DFT results

Within rev-vdW-DF2, an orthorhombic YPdAs(100) slab [No. 62] (10.4 Å thick film) (remark: doubtful: it includes the strain energy of another functional's geometry) is found to have a specific surface energy of 1.6 J/m².